second transition state in the aqueous cleavage of the Si-C bond of Si(OH)3-CH3 (a cluster model of a low-k organosilicate) by F⁻, 6 further explicit waters, etchant at 1 mol/L, associative path; at this point: Si-C breaks and H transfer
functional: B3LYP-D4/C-PCM
internuclear distance of the scissile Si–C bond to the leaving group: 2.453 Å
imag. freq. (abs. value): 1324 1/cm